First-principles data

La3BiN in P6_3/mmc
functional: r²SCAN+rVV10
states at the Fermi level per eV per atom of its element (La 5d): 0.84
states at the Fermi level per eV per atom of its element (La 4f): 0.097
states at the Fermi level per eV per atom of its element (Bi 6s): 0.010
states at the Fermi level per eV per atom of its element (Bi 6p): 0.11
states at the Fermi level per eV per atom of its element (N 2p): 0.081

La3GaTe2 in Fddd
functional: r²SCAN+rVV10
states at the Fermi level per eV per atom of its element (La 5d): 0.34
states at the Fermi level per eV per atom of its element (La 4f): 0.053
states at the Fermi level per eV per atom of its element (Ga 4s): 0.001
states at the Fermi level per eV per atom of its element (Ga 4p): 0.73
states at the Fermi level per eV per atom of its element (Te 5s): 0.002
states at the Fermi level per eV per atom of its element (Te 5p): 0.056

Ag3Zn2Ga in Cmcm
functional: r2SCAN meta-GGA
states at the Fermi level per eV per atom of its element (Ag 4d): 0.043
states at the Fermi level per eV per atom of its element (Zn 3d): 0.007
states at the Fermi level per eV per atom of its element (Ga 4s): 0.11
states at the Fermi level per eV per atom of its element (Ga 4p): 0.32

Y8Al3Ge9 in C2/m
functional: r2SCAN meta-GGA
states at the Fermi level per eV per atom of its element (Y 4d): 0.66
states at the Fermi level per eV per atom of its element (Al 3p): 0.17
states at the Fermi level per eV per atom of its element (Ge 4s): 0.030
states at the Fermi level per eV per atom of its element (Ge 4p): 0.21